DFT results

Mo14VZr in Cmmm, No. 65
functional: r2SCAN meta-GGA
ε_2^inter(3 eV): 23
ε_2^inter(5 eV): 16

Mg4PtAg2 in R-3m
functional: r2SCAN meta-GGA
Pt 5d PDOS at E_F (states/eV/Pt atom): 0.13
Ag 4d PDOS at E_F (states/eV/Ag atom): 0.022

AuPtBa2N in P4/mmm, No. 123
functional: r2SCAN+rVV10
absorption cross section per unit volume of a small sphere in water from 400 to 700 nm: 25 μm²/μm³
absorption cross section per unit volume of a small sphere in water from 700 to 1350 nm: 13 μm²/μm³

Sb3O4F in Cc, No. 9
functional: r2SCAN+rVV10
band gap pressure coefficient: -51.5 meV/GPa
calculated volumetric deformation potential of the energy gap: 1.33 eV
calculated logarithmic volume derivative of the minimum direct bandgap: 0.87 eV
bulk modulus B: 25.9 GPa

SnCaRa in Pnma, No. 62
functional: r2SCAN meta-GGA
n(Sn 5s) per atom summed over filled states: 1.7
tin 5s band centre (filled states only, valence band top at zero): -6.22 eV
n(Sn 5p) per atom summed over filled states: 4.5
tin 5p band centre (filled states only, valence band top at zero): -0.80 eV

AlY3Se2 in Immm, No. 71
functional: r2SCAN+rVV10
average imaginary part of the interband relative permittivity (800–2500 nm): 21

MoV5 in P-3m1, No. 164
functional: r2SCAN meta-GGA
average QTAIM charge of V: 0.23 e
average QTAIM charge of Mo: -1.13 e

praseodymium diphosphide in P21/c, No. 14
functional: r2SCAN meta-GGA
remark: metallic, and in good metals electrons carry most of the heat
B/G: 1.58
longitudinal sound velocity: 5.38 km/s
transverse sound velocity: 3.15 km/s
v_m: 3.50 km/s
Θ_D: 370 K
minimum phonon thermal conductivity: 0.82 W/(m K)

Ca4CrN4 in Pnma
functional: r2SCAN meta-GGA
calculated smallest direct gap: 1.43 eV

SrAuGe in P-6m2
functional: r2SCAN meta-GGA
density of states at the Fermi level with spin-orbit coupling: 0.46 per eV per atom

CuPd14W in P4/mmm, No. 123
functional: r2SCAN meta-GGA
ρλ product along the least favorable axis: 14.5 ×10⁻¹⁶ Ω m²

Al2SbTe4 in P4/nnc, No. 126
functional: r2SCAN+rVV10
effective mass of electrons: 1.00 m₀

C10H8O3 in P-1, No. 2
functional: HSE06 hybrid DFT
calculated bandgap: 3.75 eV

Ta2NiRh2 in Cmc21
functional: r2SCAN meta-GGA
R(450 nm): 51 %
R(550 nm): 48 %
R(633 nm): 47 %
R(650 nm): 48 %

ZnH6S4O16 in P21/c, No. 14
functional: r2SCAN+rVV10
electric field gradient V_zz at Zn: 1.61 ×10²¹ V/m²
electric field gradient asymmetry η at the zinc nucleus: 0.64
Zn quadrupolar coupling constant C_Q (absolute value): 4.74 MHz
highest ν_NQR(Zn): 1.33 MHz

C2H7FeO8P in P21/c, No. 14
functional: r2SCAN+U+rVV10
energy above the convex hull: 92 meV atom⁻¹
D_calc: 2.56 g/cm³

C7H3AgN2O2S in P21/c, No. 14
functional: r2SCAN+rVV10
n(N 2p) per atom summed over filled states: 3.2
nitrogen 2p band centre (filled states only, valence band top at zero): -5.23 eV
n(H 1s) per atom summed over filled states: 0.7
hydrogen 1s band centre (filled states only, valence band top at zero): -6.15 eV
n(S 3p) per atom summed over filled states: 3.5
sulfur 3p band centre (filled states only, valence band top at zero): -4.23 eV

AgGeO3 in Pmma, No. 51
functional: r2SCAN+rVV10
n(O 2p) per atom summed over filled states: 5.0
oxygen 2p band centre (filled states only, valence band top at zero): -3.72 eV

InNi2Mg8 in C2/m, No. 12
functional: r2SCAN meta-GGA
n(Ni 3d) per atom summed over filled states: 9.2
nickel 3d band centre (filled states only, Fermi level at zero): -1.53 eV
n(In 5s) per atom summed over filled states: 1.7
indium 5s band centre (filled states only, Fermi level at zero): -5.78 eV
n(In 5p) per atom summed over filled states: 3.8
indium 5p band centre (filled states only, Fermi level at zero): -2.52 eV

Hf6NbIr5 in Cmmm
functional: r2SCAN meta-GGA
Hf 5d PDOS at E_F (states/eV/Hf atom): 0.33
Nb 4d PDOS at E_F (states/eV/Nb atom): 0.47
Ir 5d PDOS at E_F (states/eV/Ir atom): 0.51

Ga2Zn2Hf3 in Immm, No. 71
functional: r2SCAN meta-GGA
Hf 5d PDOS at E_F (states/eV/Hf atom): 0.91
Zn 3d PDOS at E_F (states/eV/Zn atom): 0.018
Ga 4s PDOS at E_F (states/eV/Ga atom): 0.012
Ga 4p PDOS at E_F (states/eV/Ga atom): 0.16

NbBiCa2O6 in Cmc21, No. 36
functional: r2SCAN meta-GGA
B/G: 2.25
longitudinal sound velocity: 4.35 km/s
transverse sound velocity: 2.30 km/s
v_m: 2.57 km/s
Θ_D: 308 K
minimum phonon thermal conductivity: 0.80 W/(m K)

FeCsI3 in C2/c, No. 15
functional: r2SCAN+U+rVV10
effective mass of electrons along the crystallographic a axis: 2.4 m₀
electron effective mass along [001]: 6.7 m₀
m_e*[010]: 10 m₀

PuAg2Rb2Te4 in C2/m, No. 12
functional: r2SCAN+rVV10
effective mass of electrons: 4.20 m₀